r2SCAN+U gives CuTl₂O₄ (space group I4₁/a) a total magnetic moment per atom of 0.00 Bohr magnetons per atom.
HSE06 predicts that MgSe (space group P6₃/mmc) has a Nv*K* (electrons, HSE06) of 3.6, an effective mass m* of electrons along the axis of smallest mass from the HSE06 hybrid functional of 0.34 m₀, a HSE06 conduction-band effective mass in the heavy-mass direction of 0.76 m₀, a minimum same-k energy spacing from the lowest conduction band to the next near the conduction band minimum in HSE06 of 0.11 eV, an assured electron Fermi-surface complexity factor Nv*K* at the HSE06 level of 3.6 and an assured HSE06 electron DOS effective mass of 0.99 m₀.
r2SCAN predicts that the (116) surface of Zn2BeS3 (space group P-4m2) has a surface formation energy of 0.55 J/m2.
G0W0@r2SCAN (with r2SCAN's spin-orbit coupling added) gives BeZnSe₂ (space group P4̄m2) a calculated direct QP gap (G₀W₀+SOC) of 3.85 eV and a calculated energy difference between the lowest direct and fundamental quasiparticle gaps (G₀W₀ including spin–orbit coupling) of 0.00 eV.
r2SCAN+rVV10 gives ordered Sr₀.₅Ca₁.₅AlGeO₆ (space group R3m) a largest site-resolved magnetic moment of 0.05 μ_B, a saturation magnetic polarisation Js of 0.03 T and an abs(P(EF)) of 4 %.
phonons at Γ and the response to a field (r2SCAN+rVV10) gives ZnSb₂ (space group P4₁2₁2) (temperature: 600, bands: hse06, carriers: electrons, doping: 19) a static dielectric constant εs (AMSET input) of 13.5 and a ħω_po of 20 meV.
r2SCAN+rVV10 predicts that the (022̄1) face of SrI₂·6H₂O (space group P321) (remark: perhaps lowered by a distortion) has a surface formation energy of 0.24 J/m2.
r2SCAN predicts that Sn₇TiO₁₆ (space group Immm) has a volumetric mass density of 6.61 g/cm^3, an energy relative to the most stable decomposition products of 15 meV per atom and a cohesion energy of 5.08 eV atom⁻¹.